Calculated properties

When BiMnSbO6 (P312) is calculated with Meep, on r2SCAN+rVV10 with the gap of HSE06, the wire-grid polarizer extinction ratio at 193 nm is 37.6 dB and the transmission of the wire grid at 193 nm is 25 %.

When TiHfCu$_3$LiO$_6$ (C2) is calculated with Meep, on r2SCAN+U with the gap of HSE06, the wire-grid polarizer extinction ratio at 193 nm is 33.9 dB and the transmission of the wire grid at 193 nm is 28 %.